When NiAsO4(110) surface (space group I4_1md) (slab thickness = 13.2 Å) is calculated with r2SCAN+rVV10, the total magnetic moment per atom is 0.17 μB/atom. When a neutral Nb-on-Ru antisite in ZrNbRu2 (space group P4/mmm) (32-atom cell) is calculated with r2SCAN+SOC, the density of states N(E) averaged over approximately E_F ± 0.4 eV is 0.728 states/eV per atom. We ran PBEsol+DMFT on the (100) surface of Mn2FeCo (space group I-4m2) (3.5 Å film) and found that its computed E_g is 0.00 eV. When Zn5Au2Ir(100) surface (space group I4/mmm) (slab thickness = 10.0 Å) is calculated with r²SCAN, the density of states N(E) averaged over approximately E_F ± 0.2 eV is 0.252 states/eV per atom. When the neutral tungsten vacancy in WTaS4 (space group P-6m2) (24-atom host supercell, chemical potentials taken from the elemental phases) is calculated with LDA (remark: doubtful: it includes the strain energy of another functional's geometry), the E_form is 6.49 eV. When the neutral platinum self-interstitial in In3PtMg12 (space group P4/mmm) (32-atom host supercell, chemical potentials taken from the elemental phases) is calculated with r²SCAN, the E_form is -0.65 eV. We ran HSE on In substituting for Cd in Fr2CdTe2 (space group Ibam) (1 in 6) and found that its computed largest energy gap near the Fermi level is 1.526 eV, its computed energy of the lowest unoccupied state relative to the highest occupied state is 0.468 eV, its net spin magnetization integrated over the cell is 1 μ_B and its highest spin moment of any atom is 0.211 μ_B. When neutral fluorine at an interstitial site in In3PAs2 (space group P6_3mc) (36-atom host supercell, chemical potentials taken from the elemental phases) is calculated with LDA (remark: doubtful: it includes the strain energy of another functional's geometry), the E_form is -2.78 eV. We ran r²SCAN on a neutral tin-on-iron antisite defect in SnFe2Mn (space group R-3m) (simulation box of 32 atoms) and found that its density of states N(E) averaged over approximately E_F ± 0.4 eV is 0.807 states/eV per atom, its degree of spin polarisation around E_F is -32.38 %, its net spin magnetization integrated over the cell is 26.89 μ_B and its highest spin moment of any atom is 3.422 μ_B. When Nb substituting for W (next to 11 Pd and 1 W) in W3Pd13 (space group Amm2) (1 in 6) is calculated with r²SCAN, the density of states N(E) averaged over approximately E_F ± 0.4 eV is 0.705 states/eV per atom. When Fe4YGe2 (space group P4_2/mnm) is calculated with HSE, the total magnetic moment per atom is 1.48 μB/atom. We ran HSE on AgLa2As2O (space group C2/m) and found that its mean O–neighbor distance (4 nearest neighbors) is 2.424 angstrom.